crystal; case; method; result
diamond (carbon); W_C; HSE06; "distance from the W atom to its nearest neighbour, C (charge +2) 1.81 Å; displacement of the W atom from the lattice site (charge +2) 0.54 Å; distance from the W atom to its nearest neighbour, C (charge +1) 1.84 Å; displacement of the W atom from the lattice site (charge +1) 0.08 Å; distance from the W atom to its nearest neighbour, C (charge 0) 1.85 Å; displacement of the W atom from the lattice site (charge 0) 0.03 Å"
4H-silicon carbide; W_C, substitutional site 2b, coordination number 4 with Si ligands, mean bond length at the site 1.88 Å; DD-RSH-CAM; "distance from the W atom to its nearest neighbour, C (charge +3) 2.16 Å; displacement of the W atom from the lattice site (charge +3) 1.60 Å; distance from the W atom to its nearest neighbour, C (charge +2) 2.21 Å; displacement of the W atom from the lattice site (charge +2) 1.54 Å; distance from the W atom to its nearest neighbour, Si (charge +1) 2.23 Å; displacement of the W atom from the lattice site (charge +1) 1.12 Å"